Simulation summary

Q: What does DFT-r2SCAN give for B at the Σ = 5 (310)[001] symmetric tilt grain boundary in bcc Mo (interstitial, 1.27 solute atoms/nm²)?
A: The shortest B–Mo interatomic distance is 2.26 Å, the Bader charge on the boron solute is -1.13 e and the extra boundary-normal displacement of the grains compared with the clean boundary (positive = expansion) is 0.05 Å.